Simulation summary

Crystal, Symmetry, Case, Functional, Remark, Result
zirconium silicate (ZrSiO4), I4_1/amd, "N-N pair (N_O–N_O), charge +1, spin 1/2, about C1 symmetry, nucleus: Si with 3 O at 1.60 to 1.61 Å and 1 N at 1.78 Å, 1.78 Å from the atom with the most spin", HSE, "a lower, rearranged state exists; the isotropic part lacks core polarization", Si-29 contact hyperfine constant 21.0 MHz; silicon-29 dipolar hyperfine coupling constant (A∥ − A_iso)/2 -0.62 MHz
amorphous In-Ga oxide (In:Ga = 1:5), -, "Ga atom (bonded to 5 O; 3.78 Å from the defect) at an O vacancy holding two H (charge +2; as one H on metal and a hydroxyl; the missing O was bonded to 3 Ga; nearest metals Ga at 1.9 Å, Ga at 1.9 Å, Ga at 3.1 Å, Ga at 3.8 Å and Ga at 3.9 Å)", r²SCAN, such values missed their lab check; a learned potential made the glass, C_Q(⁷¹Ga) 10.9 MHz; quadrupole asymmetry parameter η 0.27
the gas-phase dissociative electron attachment e⁻ + AlCl2(hmds) → AlCl2 + hmds⁻, -, hmds: bis(trimethylsilyl)amido, ωB97M-V//ωB97X-D3(BJ), not checked against measurements, thermochemical threshold Eth(0 K) 2.34 eV
Zr–O bond cleavage in Zr(OH)3-OZr(OH)3 (a cluster model of ZrO2) by HF2⁻ in aqueous solution, -, "no explicit water beyond the model, etchant concentration 1 mol·L⁻¹, initial binding of the new group at the metal", LC-ωPBE-D3(BJ)/SMD//B3LYP-D4, "this method missed its lab check; the change with temperature is unreliable; the metal has fewer neighbors than in many solids, so may react far more easily than its film; the metal may hold too few waters; with so few waters the barrier may be far off; ωB97M-V's barriers on metals are below measured ones; forms with a further bridge, which can be much lower, were left out", log10 of the Eyring rate constant per bond (s⁻¹) at 80 °C and 1 M etchant 2.9
ordered Hf0.5Zr0.5O2, Pc, "W-La pair (W_Hf–La_Hf), polar orthorhombic phase, Hf and Zr in alternate (001) planes, charge -2, spin 3/2, about C1 symmetry, nucleus: Zr with 7 O at 2.05 to 2.31 Å, 3.46 Å from the atom with the most spin", DD-PBE0 on HSE06 geometries, -, atomic spin population (Voronoi partitioning) 0.014 electrons
Si–Ge bond cleavage in Si(GeH3)3-GeH3 (a cluster model of SiGe) by NH2O⁻ in aqueous solution, -, "3 extra explicit H2O, [etchant] = 1 M, associative pathway", ωB97M-V/SMD//B3LYP-D4, this method missed its lab check, "reactant-complex free energy at 25 °C, referenced to the free reactants 24.0 kJ mol⁻¹; Gibbs free energy of the first transition state (Si-O bond formation) relative to the separated reactants at 25 °C 34.6 kJ mol⁻¹; Gibbs free energy of the first intermediate (adduct) relative to the separated reactants at 25 °C 4.9 kJ mol⁻¹; Gibbs free energy of the second intermediate (bond cleaved, new group on the central atom) relative to the separated reactants at 25 °C 30.7 kJ mol⁻¹; Gibbs free energy change at 25 °C from the isolated reactants to the third transition state (transfer of hydrogen) 70.8 kJ mol⁻¹; Gibbs energy ΔG of the post-reactive complex relative to the reactants at infinite separation (25 °C) -40.3 kJ mol⁻¹"
the aqueous cleavage of the Si-C bond of Si(OH)2F-CH2SiH3 (a cluster model of SiC or SiCO) by HF with H3O⁺, -, "3 further explicit waters, etchant at 1 mol/L, its parts already together, associative path", B3LYP-D4/C-PCM, this method missed its lab check, free energy rise between the two structures that determine the ωB97M-V barrier (25 °C) 168.5 kJ mol⁻¹
transition state for diffusion of N into the Si-terminated C49-TiSi2(021) surface, -, "axes a < c < b, the most weakly bound atom of an adsorbed layer of 4.9 N atoms/nm² (4 per cell), with the others left on the surface, between its most stable site up to 2.37 Å deep and that 2.37 to 4.73 Å deep", rev-vdW-DF2, the real surface would probably be partly covered by its own adatoms, "lower of the two N vibrational frequencies perpendicular to the path (host atoms fixed) 480 cm-1; frequency ν of the stiffer of the two N vibrations perpendicular to the diffusion path, host held fixed 623 cm-1"
bare w-ZnO(10-10), -, "surface Zn atom (bonded to 3 O, and to Cl of the adsorbate; level with the adsorbate-free surface's top heavy atom) beside reacted BCl3 (split into BCl2 (on O and Zn) and Cl (on Zn)), adsorbed at a surface density of 0.75 × 10¹⁴ per cm²", HSE06 ΔSCF on r2SCAN+rVV10 geometries, "its lab check passed, but had no case like this; its calibration, in a metal, may not carry over; other products may be lower", "EB(Zn 2p3/2) (adsorbate-free surface E_vac = 0, calibrated to one experimental line) 1026.47 eV"
amorphous Ga-Zn oxide (Ga:Zn = 2:1), -, "O atom (bonded to 3 Ga and 1 Zn; 2.62 Å from the defect) (the higher in coupling of 2 such) at an O vacancy holding two H (charge 0; as two H on metals; the missing O was bonded to 2 Ga and 1 Zn; nearest metals Ga at 1.7 Å, Ga at 1.9 Å, Zn at 2.0 Å, Zn at 3.0 Å and Ga at 3.1 Å)", r²SCAN, such values missed their lab check; a learned potential made the glass, nuclear quadrupole coupling constant C_Q of ¹⁷O 3.39 MHz; quadrupole asymmetry parameter η 0.41
zinc blende indium phosphide, F-43m, "P-N pair (P_In–N_P), charge 0, C3v symmetry, local vibrational mode: the 7th highest of 7 found about its light atoms, shared by the defect's P and N, in a phonon gap", r²SCAN, "its lab check passed, but had no case like this; further local modes may be missing", harmonic ¹⁴N → ¹⁵N isotope shift for the defect N atom -1.0 cm-1
surface reaction H2O* → OH* + H* on the (0001) face of ruthenium at an initial methylcyclopentadienyl (MeCp) coverage of 1.9 nm⁻², -, 1.59 nm² of surface per periodic cell, harmonic transition-state theory on RPBE//rev-vdW-DF2, -, "log10 of the forward rate coefficient in s⁻¹ at 200 °C 6.5; log10 of the forward rate coefficient in s⁻¹ at 300 °C 7.6; log10 of the forward rate coefficient in s⁻¹ at 400 °C 8.3; log10 kb (s⁻¹ per site, unit coverages) at 300 °C 3.6"